Calculations on interstitial O in monoclinic HfO2 [P21/c] with HSE yield a total magnetisation (charge state +2) of 0 μ_B, a total magnetisation (charge state +1) of 1 μ_B, a total magnetisation (charge state 0) of 0 μ_B and a total magnetisation (charge state -2) of 0 μ_B.